DFT results

Task: estimate the B2GP-PLYP-D3(BJ)//ωB97X-D3(BJ) result for the gas-phase dissociative ionization e⁻ + Si(OMe)3(dmae) → Si(OMe)2(dmae) + OCH3⁺ (rearranged) + 2 e⁻ (dmae: 2-dimethylaminoethoxo) (remark: not checked against measurements).
Answer: 0 K thermochemical limit for the reaction 12.33 eV

Q: What does DFT-PBEsol give for Sc/Mo-codoped HfO2 in the antipolar Pbca phase, 6.25 cation% Sc and 3.12 cation% Mo (zero stress, one Hf29Sc2MoO64 special quasirandom structure (SQS)) (remark: not checked against measurements)?
A: The ΔE relative to the polar Pca2_1 phase is -13.7 meV per formula unit.

Task: estimate the r2SCAN with HSE06 band edges result for interstitial Ar (Ar_i) in Si2CN4 [Aea2, no. 41] (under the most favourable growth conditions for the dopant, Δμ_Ar = 0 eV relative to the elemental phase) (remark: a lower state may be missing; not checked against measurements).
Answer: formation energy at the VBM for charge state 0 1.07 eV, formation energy at the VBM for charge state -1 6.44 eV, formation energy at the VBM for charge state -2 10.44 eV, formation energy at the VBM for charge state -3 16.57 eV and defect formation energy E^f for a mid-gap Fermi level 1.07 eV

Task: estimate the r2SCAN+rVV10 result for the reaction AlCl2* + F* + SiCl4(g) → AlCl3* + SiFCl3(g) at a top Al atom (originally bonded to 6 F) on 6-coordinate surface site on α-AlF3(01-12) (1.92 nm^2 surface supercell) (remark: not checked against measurements; a state may be metastable).
Answer: reaction energy ΔE for taking up the ligand 0.79 eV

Q: What does DFT-r2SCAN give for a Zn atom (bonded to 4 O; to 5 O without the defect; 2.43 Å from the defect) at an O vacancy holding one H (charge -1; as H on metal; the missing O was bonded to 1 In and 3 Zn; nearest metals Zn at 2.0 Å, Zn at 2.2 Å, In at 2.2 Å, Zn at 2.4 Å and Zn at 3.2 Å) in amorphous mixed oxide of indium, gallium and zinc in the atomic proportions 2:1:3 (remark: such values missed their lab check; a learned potential made the glass; it may ionize in a larger cell; metals trap two of the electrons, and in HSE06 such forms are almost never as stable as charge +1)?
A: The zinc-67 quadrupolar coupling C_Q is 44.5 MHz and the quadrupole asymmetry parameter η is 0.07.

Task: estimate the r2SCAN+rVV10 result for the reaction Ge(hfac)* + Hhfac(g) → Ge(hfac)2* + H* (on O) at a top Ge atom (originally bonded to 5 O) on (110) face of rutile GeO2 without adsorbates (1.43 nm^2 surface supercell) (remark: not checked against measurements; a state may be metastable; sensitive to the slab's thickness).
Answer: reaction energy ΔE for taking up the ligand 0.33 eV

Q: What does DD-RSH-CAM give for Pd on Zr's site in ZrSiO4 [I41/amd] (remark: less sure for a partly filled d or f shell)?
A: The acceptor level (−/0) above E_v is 2.31 eV, the acceptor level (−/0) below E_c is 5.69 eV, the double acceptor level (2−/−) above E_v is 3.13 eV, the double acceptor level (2−/−) below E_c is 4.86 eV, the triple acceptor level (3−/2−) above E_v is 5.92 eV and the triple acceptor level (3−/2−) below E_c is 2.08 eV.

Task: estimate the r2SCAN on r2SCAN+rVV10 geometries result for a surface Ti atom (bonded to 8 Si, and to O and C of the adsorbate; 0.1 Å above the adsorbate-free surface's top heavy atom) beside reacted Co(CO)3(NO) (split into C3CoO3 (on Si and Ti), N (on Si and Ti) and O (on Si and Ti)) on bare (001) surface of C54-TiSi2 (0.64 nm⁻² coverage) (remark: the thin slab distorts; the surface is metastable, as it has a lower form; other products may be lower).
Answer: ground-state QTAIM charge of Ti 1.36 e and Bader charge on Ti in the core-hole state, including the charge of the hole 0.96 e

Q: What does DFT-r2SCAN give for the Ga vacancy at the As core of the vacancy-type Frank partial dislocation in GaAs [F-43m, no. 216] (b = 1/3⟨111⟩, ξ = ⟨110⟩, SF plane (111), best core geometry from the search, supercell length 16.0 Å per defect along the line) (remark: not checked against measurements; includes the potential of a charged line, which depends on the cell)?
A: The (0/-1) transition level above the bulk valence band maximum for the defect at the dislocation core is 0.35 eV.

Q: What does RPBE//rev-vdW-DF2 give for Zr(cyclo[CCHCHCHCH])Cl3 adsorbed on Al-terminated D023-ZrAl3(110) (remark: the same calculation in rev-vdW-DF2 missed its lab check)?
A: The E_form using solid Zr and CH4, HCl and H2 gases as references is 1.20 eV.

Q: What does rev-vdW-DF2 give for *SiBr4 → *SiBr3 + *Br on Mo5Si3(110) (Si-terminated) (remark: this method missed its lab check)?
A: The activation barrier relative to the adsorbed reactant is 0.24 eV and the apparent activation energy relative to the gas-phase reactant is -0.26 eV.

Task: estimate the DFT-PBEsol result for a rutile TiO2 supercell (16 formula units) with 1 Be and 2 Sb substituting for Ti atoms (lowest-energy configuration found, relaxed to zero stress, space group P1, parent rutile axes with a ≤ b) (remark: not checked against measurements; the rutile cell is partly reconstructed; the rutile cell can't hold a distortion that may lower it).
Answer: unit-cell dimension a 4.608 Å, cell parameter along the b axis 4.654 Å, cell parameter along the c axis 2.952 Å, volume per formula unit 31.65 Å3 and maximum lattice angle deviation from 90° 0.1 degrees

Q: What does TASK give for an O vacancy with added N near the interface of amorphous Al2O3 on bixbyite In2O3(001) (1.2 Å into the amorphous Al2O3 from interface 1) (remark: one site in one model; includes a wider rearrangement of the stack; the same calculation in HSE06 missed its lab check)?
A: The +4/+2 transition level above the VBM of bixbyite In2O3 is 0.59 eV.

Task: estimate the DD-RSH-CAM result for a Si dopant on a Zn site (Si_Zn) in sphalerite (ZnS).
Answer: shortest Si–S separation, defect charge +2 2.14 Å, Si off-site displacement, q = +2 0.02 Å, shortest Si–S separation, defect charge 0 2.26 Å, Si off-site displacement, q = 0 1.39 Å, shortest Si–S separation, defect charge -1 2.38 Å and Si off-site displacement, q = -1 1.03 Å

Task: estimate the r2SCAN on HSE06 geometries result for the La-W pair (La_Hf–W_Hf) in baddeleyite-type HfO2 (charge 0, spin 1/2, about C1 symmetry, nucleus: O with 3 Hf at 2.09 to 2.39 Å, 1 W at 2.17 Å and 1 O at 2.32 Å, 2.17 Å from the atom with the most spin).
Answer: spin density integrated over the atom's Voronoi cell 0.026 electrons

Q: What does DFT-r2SCAN give for a Zn atom (bonded to 4 O; 3.78 Å from the defect) at an O vacancy with one H 4.0 Å away (charge +1; as H on metal; the missing O was bonded to 1 In and 2 Zn; the metals nearest to the vacant site are Zn at 1.8 Å, In at 2.2 Å, Zn at 2.3 Å, In at 2.8 Å and Ga at 3.1 Å) in amorphous InGaZnO4 generated with a cooling rate of 270 K/ps (remark: such values missed their lab check; a learned potential made the glass; includes a lasting rearrangement of the glass)?
A: The zinc-67 quadrupolar coupling C_Q is 32.0 MHz and the quadrupole asymmetry parameter η is 0.23.